Computed values

According to PBEsol ΔSCF on r²SCAN+rVV10 geometries, a C atom (in a molecule with no bond to the surface; bonded to 3 H and Hf; C-Hf 2.24 Å) of intact adsorbed HfCp2Me2 on amorphous SiO2 with 4.1 OH per nm² (coverage 0.69 per nm²) (remark: not checked against measurements; one small patch, and a learned potential made the glass; the surface is metastable, as it has a lower form) has a core-level C 1s binding-energy shift (relative to C bonded to 3 H and Hf in gaseous HfCp2Me2) of -0.54 eV.

At the r²SCAN ΔSCF on r²SCAN+rVV10 geometries level, a C atom (in C2H5; bonded to 3 H and C) of reacted RuCpEt(CO)2 (split into C7H5O2Ru (on Ru) and C2H5 (on Ru)) on (0001) face of ruthenium with 25% of its hcp hollows filled by oxygen in a 2×2 superstructure (coverage 0.99 per nm²) (remark: not checked against measurements; other products may be lower) shows a core-level C 1s binding-energy shift (relative to C bonded to 3 H and C in gaseous RuCpEt(CO)2, after adding the adsorbate-free surface's work function) of -0.75 eV, an initial-state part of the C 1s shift (relative to C bonded to 3 H and C in gaseous RuCpEt(CO)2, after adding the adsorbate-free surface's work function) of 1.19 eV and a final-state (screening) part of the C 1s shift (relative to C bonded to 3 H and C in gaseous RuCpEt(CO)2, after adding the adsorbate-free surface's work function) of -1.94 eV.